DFT results

An Au_Si center in 3C-SiC in F4̄3m, No. 216 (3C polytype, charge +2, spin 1/2, about C3v symmetry, nucleus: C with 3 Si at 1.88 Å and 1 Au at 2.10 Å, with the most spin) was studied in DD-PBE0 on HSE06 geometries, where its ¹³C isotropic hyperfine parameter a_iso equals 32.4 MHz, its dipolar ¹³C hyperfine coupling constant T (A∥ = a_iso + 2T) equals 34.2 MHz and its net spin within the atom's Voronoi cell equals 0.346 electrons.
Mg on C's site next to O on C's site in C in Fd-3m (charge 0, spin 1, about Cs symmetry, nucleus: C with 4 C at 1.53 to 1.55 Å, 6.61 Å from the atom with the most spin) was studied in HSE06 (remark: the ground state is unsure), where its ¹³C isotropic hyperfine parameter a_iso equals 12.1 MHz, its dipolar ¹³C hyperfine coupling constant T (A∥ = a_iso + 2T) equals 2.20 MHz, its net spin within the atom's Voronoi cell equals 0.033 electrons, its PAW-sphere s spin population of the atom equals 0.004 electrons and its Np↑ − Np↓ in the atom's PAW sphere equals 0.022 electrons.